DFT results

Crystal	Space group	System	Theory	Static ε_r	expt.
AlGaN₂	Pm	-	PBE	10	-
HfIn₂MgO₆	P-3m1	+2.25% uniaxial strain along [11-20]	PBEsol	20	-
ZnF₂	Pbcn	-	PBE	9	-
zinc-blende ZnS	F-43m	+2.4% shear strain between [001] and [110]	PBEsol	9	unstrained ZnS (sphalerite, F-43m): static permittivity 8